Calculated properties

Calculations on a neutral Ti vacancy in Ti4RhBi2 (C2/c) (28-atom cell, from the pure elements) with r2SCAN+SOC (remark: doubtful: it includes the strain energy of another functional's geometry) yield a defect formation energy of 1.66 eV.
With BLYP, we obtain for FeIr2Ni8 (C2/m) a density of electronic states g(E) within roughly 0.4 eV on either side of the Fermi level of 1.310 states/eV per atom, a spin polarization near the Fermi level of -26.19 % and a maximum atom-resolved spin moment of 2.841 Bohr magnetons.
Calculations on a neutral bromine-site vacancy (V$_{Br}$) in orthorhombic TaCl$_{3}$Br (Immm, orthorhombic) (30-atom simulation cell) with r2SCAN+D3(BJ)-ATM yield a net spin magnetization integrated over the cell of 1 Bohr magnetons and a maximum atom-resolved spin moment of 0.194 Bohr magnetons.
Calculations on zinc at the zirconium position (Zn$_{Zr}$) in baddeleyite (zirconium oxide) (substituted fraction x = 1/8) with r2SCAN+rVV10 yield a net spin magnetization integrated over the cell of 2 Bohr magnetons and a maximum atom-resolved spin moment of 0.727 Bohr magnetons.
With DFT-PBEsol, we obtain for a (11$\bar{2}$0)-oriented surface of rhombohedral Mg$_{4}$Ag$_{3}$Ge (R$\bar{3}$m, rhombohedral) (11.6 Å slab) a work function φ of 4.00 eV.
Calculations on cubic Ta$_{4}$CuTe$_{4}$Se$_{4}$ (F$\bar{4}$3m, cubic) with optB86b-vdW yield a density of electronic states g(E) within roughly 0.4 eV on either side of the Fermi level of 0.702 states/eV per atom.
With MS1, we obtain for the (110) surface of Ir3InAl2 (P4/mmm) (8.4 Å film) (remark: doubtful: it includes the strain energy of another functional's geometry) a surface formation energy of 2.16 J/m^2.
With DFT-HSE06, we obtain for Sr2GeO4 (P21/c) a volume of 15.0 Å³ per atom.
Calculations on Al4PN3 (Pm-3m) with PET-OMAD-S (machine-learned potential) yield a volume of 10.4 Å³ per atom.
With DFT-PBEsol, we obtain for a neutral interstitial hydrogen atom (H$_{i}$) in tetragonal SrAcFeO$_{4}$ (I4mm, tetragonal) (relative to the pure elements, supercell of 35 atoms) (remark: doubtful) a defect formation energy of 0.58 eV.
Calculations on a neutral B vacancy in YB (Cmcm) (36-atom cell) with DFT-r2SCAN yield a density of electronic states g(E) within roughly 0.4 eV on either side of the Fermi level of 0.621 states/eV per atom.
With MACE-MPA-0 (machine-learned potential), we obtain for a (100)-oriented surface of tetragonal CaNiSiGe$_{2}$ (I4mm, tetragonal) (6.3 Å slab) a surface formation energy of 0.75 J/m^2.
Calculations on a (100)-oriented surface of tetragonal NbMoN (P4/nmm, tetragonal) (7.7 Å slab) with DFT-r2SCAN yield a density of electronic states g(E) within roughly 0.2 eV on either side of the Fermi level of 0.645 states/eV per atom.
With r2SCAN+rVV10, we obtain for Zr2O (Pnnm) a volume of 15.8 Å³ per atom.
Calculations on a (001)-oriented surface of tetragonal TaRu$_{2}$ (I4$_{1}$/amd, tetragonal) (12.0 Å slab) with DFT-HSE06 yield a calculated band gap of 0.00 eV.
Calculations on Ca2Mg3Ga (R-3m) with DFT-PBEsol yield a second-order elastic constant C$_{33}$ of 72.37 GPa, a second-order elastic constant C$_{44}$ of 23.13 GPa and a polycrystalline Poisson's ratio ν (Hill average) of 0.235.
With r2SCAN+SOC, we obtain for rhombohedral Y$_{3}$Sc$_{2}$ (R$\bar{3}$m, rhombohedral) (remark: doubtful: it includes the strain energy of another functional's geometry) a formation energy of 0.09 eV/atom.
With DFT-r2SCAN, we obtain for a (10$\bar{1}$0)-oriented surface of wurtzite cadmium(II) selenide (14.9 Å slab) a surface formation energy of 0.32 J/m^2.
Calculations on the (11-20) surface of BaLa2Co (P-3m1) (4.1 Å film) with DFT-HSE06 yield a calculated band gap of 0.00 eV.
With DFT-r2SCAN, we obtain for magnesium at the calcium position (Mg$_{Ca}$) (12-fold site) in trigonal Ca$_{3}$Au$_{2}$Zn$_{2}$Sb$_{4}$ (P$\bar{3}$m1, trigonal) (substituted fraction x = 1/9) a density of electronic states g(E) within roughly 0.4 eV on either side of the Fermi level of 0.129 states/eV per atom.
With PBEsol+DMFT, we obtain for monoclinic vanadyl difluoride (Cc, monoclinic) a maximum dynamically screened moment of a d shell in the paramagnetic state of 1.049 Bohr magnetons and a maximum equal-time d-shell moment of 1.553 Bohr magnetons.
Calculations on monoclinic Ca$_{3}$LaPt$_{2}$Si$_{2}$ (Pm, monoclinic) with PET-OMAD-S (machine-learned potential) yield a transverse wave speed c$_{T}$ in a polycrystalline solid of 1.840 km/s and a Debye temperature (elastic) of 213.3 K.
With DFT-r2SCAN, we obtain for the (11-20) surface of Hf4ZnInC2 (P-6m2) (8.2 Å film) a ⟨d$_{NN}$⟩ of 2.329 angstrom, a geometric slab thickness excluding atomic radii of 6.517 angstrom and a minimum atomic pair distance r$_{min}$ of 2.125 angstrom.
Calculations on MnNiS4 (Imma) with r2SCAN+rVV10 (remark: not the ground state) yield a density of electronic states g(E) within roughly 0.4 eV on either side of the Fermi level of 0.272 states/eV per atom, a spin polarization near the Fermi level of -6.65 % and a maximum atom-resolved spin moment of 3.006 Bohr magnetons.